{"compound": "Cu", "space_group": "Fm3̄m", "system": "Mg-F complex formed by replacing two Cu atoms with one Mg and one F, 4.25 Å pair in a 108-site cell, parent sites 4.37 Å apart, 2 host atoms common to both first shells", "method": "DFT (r2SCAN)", "change in relaxation volume upon pair formation [Å³]": 0.6, "max. displacement of a matrix atom [angstrom]": 0.06, "q_Bader(Mg) [e]": 1.53, "closest Mg-Cu contact [angstrom]": 2.56, "off-centre shift of magnesium relative to its lattice site [angstrom]": 0.01, "q_Bader(F) [e]": -0.75}